{"compound": "La-doped polar orthorhombic Hf0.5Zr0.5O2 (Pca2₁) with La on 12.5% of cation sites and charge-compensating vacancies on 3.12% of O sites", "system": "cell and ions relaxed to zero stress, single Hf14Zr14La4O62 SQS cell, single-domain state, 1 along the long axis, 3 along P measured from the fluorite phase", "method": "DFT (r2SCAN)", "remark": "not checked against measurements; functionals disagree widely", "piezoelectric stress coefficient e33 [C m⁻²]": -0.26}